bismuth vanadate [No. 5], Pb-on-Bi substitution, 1 in 4 | r2SCAN+rVV10 (remark: doubtful: it relaxed to a cell whose proportions differ from the given one's by over 8%) | theoretical largest eigenvalue gap in the neighborhood of the Fermi level 2.592 eV | theoretical energy gap between occupied and unoccupied states 0.000 eV
MgCdZn4S6 [P3m1], neutral Mg-on-Zn antisite (site 3 of 4), 36-atom cell | B3LYP | theoretical largest eigenvalue gap in the neighborhood of the Fermi level 3.269 eV | theoretical energy gap between occupied and unoccupied states 3.269 eV
Sn₂GeSiO₈ [No. 44], Pb-on-Sn substitution (site 2 of 2), 1 in 8 | HISS | theoretical largest eigenvalue gap in the neighborhood of the Fermi level 4.928 eV | theoretical energy gap between occupied and unoccupied states 4.928 eV
AuSbTe [No. 15] | DD-r2SCANH | theoretical largest eigenvalue gap in the neighborhood of the Fermi level 0.760 eV | theoretical energy gap between occupied and unoccupied states 0.760 eV
LiFeCl4 [I-4], Pb substituting for Li, 1 in 5 | DFT (PBEsol) | theoretical largest eigenvalue gap in the neighborhood of the Fermi level 1.261 eV | theoretical energy gap between occupied and unoccupied states 0.000 eV
Ba₂RuInO₆ [No. 225], Cd-on-In substitution, 1 in 4 | hybrid DFT (HSE06) (remark: not the ground state) | theoretical largest eigenvalue gap in the neighborhood of the Fermi level 1.902 eV | theoretical energy gap between occupied and unoccupied states 0.000 eV | net spin magnetisation per cell 11 Bohr magnetons | maximum local spin moment 2.126 Bohr magnetons
vanadium oxydifluoride [No. 34] | DFT (r2SCAN) | theoretical largest eigenvalue gap in the neighborhood of the Fermi level 2.151 eV | theoretical energy gap between occupied and unoccupied states 1.132 eV
rutile TiO2 [P42/mnm], Pt substituting for Ti, 1 in 8 | DFT (PBEsol) | theoretical largest eigenvalue gap in the neighborhood of the Fermi level 0.935 eV | theoretical energy gap between occupied and unoccupied states 0.935 eV [measured: undoped TiO2 (rutile, P42/mnm): band gap 3.03 eV (direct forbidden)]